Simulation summary

r2SCAN+U predicts that RbCe2Br6 in C2/c has a magnetisation of 0.096 T.
r²SCAN predicts that SrLaOsO6 in P-31c has a magnetisation of 0.083 T and a spin polarisation at Fermi level of 100 %.
r²SCAN gives Cs3(SeO4)2 in C2 a magnetisation of 0.043 T.
r²SCAN gives KP2TeO8 in P-3 a magnetisation of 0.067 T.